- Al4TiO8 in C2/m, (20-1) surface: r²SCAN ionization potential 8.39 eV
- Al2GeS in I-42d, (110) surface: r²SCAN ionization potential 5.22 eV
- β-NaFeO2-type cadmium germanium nitride, (100) surface: r²SCAN ionization potential 5.36 eV
- CuO2Rb in Cmcm, (110) surface: r2SCAN+U ionization potential 3.77 eV
- BGO (bismuth germanate), (110) surface: r²SCAN ionization potential 6.61 eV
- Ag2CdO4 in I41/amd, (001) surface: r2SCAN+U ionization potential 6.72 eV
- BNOSr in P2_1/c, (10-2) surface: r²SCAN ionization potential 4.40 eV
- ZrCuSiAs-type LaZnAsO in P4/nmm, (102) surface: r²SCAN ionization potential 3.74 eV